Simulation summary

1. net deposition reaction MoF$_6$ (g) + 3⁄2 SiH$_4$ (g) -> Mo (s) + 3⁄2 SiF$_4$ (g) + 3 H$_2$ (g): ωB97M-V with measured sublimation enthalpies (remark: this method missed its lab check) reaction enthalpy at 298 K -8.68 eV
2. HF on AlN(10-10) with every top Al capped by one NH$_2$ and every top N capped by one H, coverage 1.08 per nm², reacted: split into F (unbound) and H (on N), 1 F-H bond opened: r2SCAN+rVV10 (remark: not checked against measurements) E$_{ads}$ for reactive adsorption from the gas phase (negative if exothermic) -1.12 eV
3. gas-phase reaction e + C$_2$H$_3$ → CH$_2$C + H⁺ + 2e, parent molecule: vinyl radical: ωB97M-V//ωB97X-D3(BJ) (remark: not checked against measurements) 0 K thermochemical threshold energy 16.69 eV
4. CH$_3$CH$_2$CH$_3$(ads) on Mo$_5$Si$_3$(110) with Si termination: optB88-vdW//rev-vdW-DF2 (remark: the same calculation in rev-vdW-DF2 missed its lab check on binding energies) ΔG of adsorption at 200 °C and a pressure of 10 Pa, harmonic adsorbate model 0.65 eV, ΔG of adsorption at 300 °C and a pressure of 10 Pa, harmonic adsorbate model 0.86 eV, ΔG of adsorption at 400 °C and a pressure of 10 Pa, harmonic adsorbate model 1.07 eV
5. In-Ga-O in the amorphous phase (In:Ga at. ratio 1:5), Ga atom (neighbours O at 1.86, 1.89 and 1.94 Å; nearest metal In at 2.99 Å; 2.01 Å from the defect) with the most spin in its sphere at an O vacancy holding one H (charge 0; as H on metal; the missing O was bonded to 1 In and 2 Ga; nearest metals Ga at 1.8 Å, Ga at 2.0 Å, In at 2.1 Å, Ga at 3.6 Å and Ga at 3.6 Å): LAK on r2SCAN geometries (remark: not checked against measurements; a learned potential made the glass; it may ionize in a larger cell; the isotropic part lacks core polarization; this form is never the stable one in HSE06) isotropic hyperfine parameter for ⁶⁹Ga 4098 MHz, smallest-magnitude ⁶⁹Ga A-tensor principal value 4019 MHz, principal ⁶⁹Ga HFCC (middle in magnitude) 4022 MHz, ⁶⁹Ga HFC tensor principal value of greatest magnitude 4252 MHz
6. Ir [Fm-3m], (211) surface: rev-vdW-DF2 (remark: not checked against measurements) WF 5.51 eV [measured: Ir (fcc, Fm-3m): work function 5.27 eV (298 K)]
7. gas-phase dissociation Ga(NHMe) → Ga + NHMe: PBE0-D3(BJ)//ωB97X-D3(BJ) (remark: not checked against measurements) BDE at 0 K 3.23 eV
8. ordered In$_{0.125}$Al$_{0.875}$N [Cm, monoclinic], Co dopant on an In site, an ordered alloy: DD-RSH-CAM (remark: this method missed its lab check on levels) full width at half maximum of the emission band at 300 K for electron capture at charge 0 0.62 eV
9. SiCl$_3$* → SiCl$_2$* + Cl* on Rh(211): RPBE//rev-vdW-DF2 (remark: no saddle was found on the path; the top lies below the separated reactants or products) maximum energy along the proposed reaction path, relative to the adsorbed reactant -0.31 eV
10. low-density amorphous InGaZnO$_4$ (5.53 g/cm³), Ga atom (bonded to 4 O at 1.82 to 1.93 Å), defect-free, quenched sample 8: DFT-r2SCAN (remark: such values missed their lab check; a learned potential made the glass; the sign means little, as η is near 1) ⁷¹Ga quadrupole coupling C_Q (eQV_zz/h) 22.5 MHz, η$_Q$ 0.97
11. Ni(CH$_3$N(CH$_3$)CH$_2$C(CH$_3$)O) on the Ni/Si-terminated NiSi(111) surface: rev-vdW-DF2 (remark: this method missed its lab check) formation energy E$_f$ with respect to solid nickel and gaseous CH$_4$, H$_2$O, NH$_3$ and H$_2$ 2.52 eV
12. otherwise clean Si(001)-2×1, with its top layer of Ge, reaction Si2H5* → SiH2* + SiH3* (decomposition of an adsorbed fragment; the group's SiH3 moves to a surface Ge atom that is three or more bonds from its site, and its Si atom bonds to a surface Ge atom that is two bonds from its site) at the two atoms of one dimer (Ge-Si2H5 and Ge-H), 2.36 nm² cell: HSE06-D3(BJ)//r2SCAN+rVV10 (remark: not checked against measurements; a state with two lone dangling bonds may have a lower, spin-polarized form) reaction energy ΔE 0.22 eV
13. pristine Ru(0001), reaction [I]* + Ru(EtCp)2 → EtCp* + [I]Ru(EtCp) (Ru(EtCp)2 = bis(ethylcyclopentadienyl)ruthenium) at a full inhibitor layer of iodoethane (bound by EtI → C2H4* + I* + ½ H2; 2.5 per nm²), 1.57 nm² cell, gas at 10 Pa: transition-state theory on optB88-vdW//r2SCAN+rVV10 (remark: not checked against measurements; from a constrained structure, not a true saddle; with estimated vibrations) log10(r$_{net}$ / s⁻¹) per site at 150 °C, competing reactions neglected -32.7, log10(r$_{net}$ / s⁻¹) per site at 250 °C, competing reactions neglected -25.9, log10(r$_{net}$ / s⁻¹) per site at 350 °C, competing reactions neglected -21.3
14. HfCp2Me2 adsorbed on bare Cu2O(111), coverage 0.81 per nm², intact: ωB97M-V//r2SCAN+rVV10 (remark: not checked against measurements; the surface is metastable, as it has a lower form; at best metastable, as a reacted form is lower in r2SCAN+rVV10) adsorption energy, negative when adsorption is favourable -1.97 eV
15. InCl3 adsorbed on α-cristobalite SiO2(101) with 2.4 OSiMe3 and 2.4 OH per nm², coverage 0.61 per nm², intact: ωB97M-V//r2SCAN+rVV10 (remark: not checked against measurements; distant slab atoms move, so it may depend on the cell's size; one of several forms of this termination; counts from the monomer, though the vapour can be largely dimers) adsorption energy, negative when adsorption is favourable -1.30 eV
16. a single Nb adatom on Nb(110): r2SCAN+rVV10 (remark: this method missed its lab check on metal adatoms; functionals disagree on its spin) adatom binding energy relative to the free atom (negative = bound) -5.354 eV
17. N diffusion toward the bulk at the tetragonal MoSi$_2$(112) surface with Si termination, 1.2 N atoms/nm², from its most stable site on the surface to that up to 2.15 Å deep: r2SCAN+rVV10 + harmonic transition-state theory on rescaled rev-vdW-DF2 geometries and vibrations (remark: not checked against measurements) log10 k (k in s⁻¹) at 200 °C -12.7, log10 k (k in s⁻¹) at 300 °C -8.2, log10 k (k in s⁻¹) at 400 °C -5.0
18. H/Si(100)-(2×1) at 1 ML coverage (one H on each dimerized Si), gain peak (mostly the scissor of CH2 bonded to C and Si) in the infrared difference spectrum (after less before, reacting groups only, field normal to the surface, 20 cm-1 line width) of the step Si-H* + Si(nPr)Cl3 → Si-Si(nPr)Cl2* + HCl, 1.2 nm² cell: r2SCAN+rVV10 (remark: not checked against measurements; this method's intensities are noisy on Si and Ge, and weak ones by twofold or more; the product may have lower forms) IR intensity increase ΔI per cell, as one line of the same peak height 2.1 km/mol
19. an O dangling bond (backed by two Al) near the interface of amorphous Al2O3 on monolayer MoS2, 1.2 Å into the amorphous Al2O3 from interface 1: HSE06+D3(BJ) (remark: one site in one model) net spin magnetic moment in charge state 0 1 μB, O–Al bond length, the shortest bond of the O atom, in charge state 0 1.791 Å, IAO charge on the oxygen atom (q = 0) -0.59 e, maximum Hirshfeld spin moment on a single atom (O), charge state 0 0.64 μB
20. initial intermediate in aqueous-phase B–N bond breaking by HF$_2$⁻ in the B(OH)$_2$–NHSiH$_3$ cluster model of SiBN, 3 further explicit waters, etchant at 1 mol/L, associative path; at this point: adduct: B3LYP-D4/C-PCM d(B–N) for the bond to the leaving group 1.518 Å, B–F bond distance (new bond) 1.443 Å, angle between the newly formed bond and the leaving-group bond 113 °
21. near-interface Ge dangling bond with two Si and one Ge back-bonds at SiO$_2$ on strain-relaxed Si$_{0.5}$Ge$_{0.5}$(001), 0.9 Å into the Si0.5Ge0.5 from interface 1, total charge 0, reaction: Ge• + H2O → Ge-OH + H: DFT-HSE06 (remark: one path at one site in one model; the released atom ends up bonded, not free; the products have a lower arrangement; not checked against measurements) energy of the reaction-path end point relative to the neutral dangling bond and H$_2$O at infinite separation 0.66 eV
22. a-HfO$_2$ slab with 6.7 surface OH per nm², reaction [C4H9S]* + MoO2Cl2 → Cl* + [C4H9S]MoO2Cl at a full inhibitor layer of butanethiol (bound by BuSH + OH* → C4H9S* + H2O; 3.3 per nm²), 1.19 nm² cell, gas at 10 Pa: transition-state theory on optB88-vdW//r2SCAN+rVV10 (remark: not checked against measurements; from a constrained structure, not a true saddle; in the adsorbed product the ligand only bridges to the surface; one patch of a glass that a learned potential made; the constraint may raise the top; the products lie above the transition state; the separated products may be too high; with estimated vibrations) log10(r$_{net}$ / s⁻¹) per site at 250 °C, competing reactions neglected 4.2, log10(r$_{net}$ / s⁻¹) per site at 400 °C, competing reactions neglected 3.7, log10(r$_{net}$ / s⁻¹) per site at 550 °C, competing reactions neglected 3.0
23. a-Si$_3$N$_4$ slab terminated by NH$_2$ (4.3 nm⁻²) and NH (4.3 nm⁻²), reaction N-H* + MoO2Cl2 → N-MoO2Cl* + HCl at a full inhibitor layer of trichloro(propyl)silane (bound by Si(nPr)Cl3 + H* → SiC3H7Cl2* + HCl; 2.6 per nm²), less one molecule per cell,, 1.16 nm² cell: optB88-vdW//r2SCAN+rVV10 (remark: not checked against measurements; from a constrained structure, not a true saddle; its edge-sharing tetrahedra may be unusually reactive; one patch of a glass that a learned potential made; the slab has a lower form) E$_{TS}$ − E(separated reactants) 0.32 eV, activation barrier from the adsorbed state 1.03 eV
24. Co(0001) with adsorbed Si$_2$H$_6$ and no other surface species or termination layer, coverage 1.19 per nm², intact: r2SCAN+rVV10 (remark: this method missed its lab check; partly dissociated, with a bond stretched by over 18%; at best metastable, as a reacted form is lower in r2SCAN+rVV10) adsorption energy, negative when adsorption is favourable -3.61 eV
25. the reaction CHCHC* → CHC* + CH* on Co/Si-terminated CoSi(100) precovered with 16.2 Si per nm², 1.17 nm² cell: harmonic transition-state theory on rev-vdW-DF2 (remark: this method missed its lab check on clean surfaces' barriers; the surface itself rearranges; the layer rearranges into a lower form than its reference; the layer is metastable; only an estimate, as no saddle converged) log10 of the forward rate coefficient in s⁻¹ at 200 °C -2.5, log10 of the forward rate coefficient in s⁻¹ at 300 °C 0.2, log10 of the forward rate coefficient in s⁻¹ at 400 °C 2.2, base-10 logarithm of the per-site reverse rate constant in s⁻¹ at 300 °C and unit coverages -5.1
26. interstitial H in amorphous In-Ga-Zn-O with an In:Ga:Zn atomic ratio of 1:1:4: DD-PBE0 (remark: a learned potential made the glass; not checked against measurements; some of its traps are shallow in r2SCAN, and may ionise in a larger cell) σ[ε(+1/-1)] over samples, each charge at its lowest-energy site 0.29 eV
27. wurtzite GaN with As on 2.08% of the anion sites, stress-free, Ga48N47As cell: DFT-PBEsol (remark: not checked against measurements) open-circuit longitudinal sound velocity along the c axis 7.85 km/s
28. (0001) surface of fluorinated α-Al$_2$O$_3$, 15.3 F atoms/nm², ligand transfer F* + Hacac → acac* + HF, which hands acac to a top Al atom (originally bonded to 3 O and 3 F), 1.37 nm² cell: rev-vdW-DF2//r2SCAN+rVV10 (remark: not checked against measurements; a surface atom is also pulled from its site) reaction energy before product desorption, relative to the separated reactants 1.50 eV
29. a free-standing (110) film of 6 cation layers cut from tetragonal (P42/nmc) Hf0.5Zr0.5O2, indexed on a 3.6 × 3.6 × 5.2 Å cell, Hf and Zr in alternate planes, with 2 NH3 taken up on each face per 26 Å² cell: PBEsol on r2SCAN+rVV10 geometries (remark: not checked against measurements) E(parent bulk) − E(monoclinic P21/c bulk) 106.6 meV per cation
30. gas-phase dissociative electron attachment e⁻ + C5F12 → n-C4F9⁻ + CF3, parent molecule: perfluoropentane: r2SCAN-D4//ωB97X-D3(BJ) (remark: not checked against measurements) 0 K thermochemical threshold energy 1.67 eV
31. In-Ga-O in the amorphous phase (In:Ga at. ratio 1:1), In atom (bonded to 5 O at 2.04 to 2.16 Å) (the higher in coupling of 2 such), defect-free, quenched sample 4: HSE06 on r2SCAN geometries (remark: such values missed their lab check, which had only other elements; a learned potential made the glass) QCC C_Q for In-115 189 MHz
32. germanium, Ge vacancy, at the measured lattice, charge -1, spin 1/2, about Cs symmetry, nucleus: Ge with 4 Ge at 2.45 to 2.49 Å, 2.49 Å from the atom with the most spin: DD-PBE0 on HSE06 geometries (remark: probably depends on the cell's size; sensitive to the k-mesh) net unpaired spin inside the atomic Voronoi polyhedron 0.025 electrons